DFT results

Task: estimate the r2SCAN result for C replacing O near the interface of an amorphous HfO₂ layer on amorphous In₃GaZn₂O₈ (2.5 angstroms inside the In₃GaZn₂O₈ (amorphous) from interface 1) (remark: one site in one model; a metastable level in HSE06; the glass itself may hold the carrier; includes a wider rearrangement of the stack; its depth differs with its charge; the same calculation in HSE06 missed its lab check).
Answer: thermodynamic transition level ε(+3/+2) relative to the valence band maximum of amorphous In₃GaZn₂O₈ 1.12 eV

Q: What does HISS give for N replacing O near the interface of an amorphous Al₂O₃ layer on amorphous In₃GaZn₂O₈ (layer: amorphous In₃GaZn₂O₈, distance from interface 1: 2.4 Å, bonded atoms: 2 Ga + 1 Zn) (remark: one site in one model; the glass itself may hold the carrier; includes a wider rearrangement of the stack; not converged with the cell's size; its depth differs with its charge; the same calculation in HSE06 missed its lab check)?
A: The thermodynamic transition level ε(+5/0) relative to the valence band maximum of amorphous In₃GaZn₂O₈ is 2.28 eV.